r2SCAN meta-GGA run on HfNb2C3 (space group P-3m1) finished: density = 9.52 g/cm³, energy above competing phases = -3 meV/atom, cohesive energy = 7.82 eV/atom, states at Fermi level = 0.26 per eV per atom
r2SCAN meta-GGA run on Ba2ScAs2 (space group Ibam) finished: density = 4.77 g/cm³, energy above competing phases = 30 meV/atom, cohesive energy = 4.08 eV/atom, states at Fermi level = 0.40 per eV per atom